Computed values

crystal  space group  functional  result  observed
Li3SmHo2S6  C2/m  r²SCAN  atomic volume 20.6 Å³/atom  -
TaW2Mo  Imm2  r²SCAN  unsigned quadrupole coupling constant (QCC) of Mo 0.710 MHz; highest zero-field quadrupole resonance frequency of the Mo nuclei 0.207 MHz  -
Y2MnPdO6  P21/c  r²SCAN+U  atomic volume 11.5 Å³/atom  -
TiMoPd6  Pmm2  r²SCAN  shear modulus 69.3 GPa; Young's modulus (Y) 187 GPa; ν 0.35; crystallographic density Dx 11 g/cm³; bulk modulus under hydrostatic loading 210 GPa; Ranganathan–Ostoja-Starzewski anisotropy index 0.82  -
La3NiSn3Ge2  P-62m  r²SCAN  real part of the dielectric function at 633 nm 0.69; Im(ε) at 633 nm 26  -
zinc tellurite (ZnTeO3)  Pbca  r²SCAN  shear modulus 27.8 GPa; Young's modulus (Y) 71.7 GPa; ν 0.29; crystallographic density Dx 5.56 g/cm³; bulk modulus under hydrostatic loading 50.4 GPa; Ranganathan–Ostoja-Starzewski anisotropy index 1.7  density 5.31 g/cm³ (experimental, not X-ray density)
FrOsF6  R-3  r²SCAN  total magnetic moment per atom 0.00 μ_B/atom  -
K3Mn(CO3)(PO4)  P2_1/m  r²SCAN+U  computed bandgap 4.08 eV  -
Po2Se3S  C2/m  r²SCAN+rVV10  Po 6p electron count per atom (filled states) 3.0; Se 4p electron count per atom (filled states) 4.5; centre of gravity of the occupied Se 4p states with respect to the top of the valence band -1.95 eV; S 3p electron count per atom (filled states) 4.6; centre of gravity of the occupied S 3p states with respect to the top of the valence band -2.14 eV  -
C19H18ClNO  P-1  HSE06  computed bandgap 3.69 eV  -
FeNi14Si  P4/mmm  HSE06  computed bandgap 0.00 eV  -
Au6Sn12Ge  R-3  r²SCAN  E_form -0.02 eV/atom  -
Mg5Hg3  P6_3/mcm  r²SCAN  minimum Mg–Hg interatomic distance 2.80 Å  -
ScZr4Ni5Sn5  R3m  r²SCAN  average Sc Bader charge 1.56 e; average Zr Bader charge 1.56 e; average Ni Bader charge -1.12 e; average Sn Bader charge -0.44 e  -
Sr2La4P3O2  I4/mmm  r²SCAN+rVV10  unscreened free-carrier plasma energy ħω_p 2.53 eV; lowest of the three principal unscreened plasma energies 0.25 eV; lowest-energy plasmon 12.12 eV; fraction of incident sunlight absorbed by an opaque specimen 65 %; VLT (10 nm film) 62 %; width of the photon-energy range with hyperbolic dispersion 0.09 eV  -
K3CaCe2S6  C2/m  r²SCAN+rVV10  E_form -2.07 eV/atom  -